First-principles data

formula; symmetry; theory; ρλ figure of merit along the worst transport axis [×10⁻¹⁶ Ω m²]
W5NiIr6; Immm; r2SCAN meta-GGA; 21.8